Calculated properties

r2SCAN+rVV10 predicts that CePbLi$_{2}$Br$_{8}$ [P$\bar{1}$] has an electron effective mass for density of states calculations of 33 m_0, an electron effective density of states (Nc) at 300 K of 4.8e+21 cm^-3, an energy separation to the next conduction band of 0.13 eV, a valence-band hole effective mass of 2.5 m_0, a hole density-of-states effective mass of 3.0 m_0 and a N$_{V}$ (300 K) of 1.3e+20 cm^-3.

r2SCAN meta-GGA predicts that ZnTbPO [R$\bar{3}$m] has an electron effective mass for density of states calculations of 2.7 m_0, an electron effective density of states (Nc) at 300 K of 1.1e+20 cm^-3, an energy separation to the next conduction band of 0.39 eV, a valence-band hole effective mass of 0.48 m_0, a hole density-of-states effective mass of 1.3 m_0 and a N$_{V}$ (300 K) of 3.6e+19 cm^-3.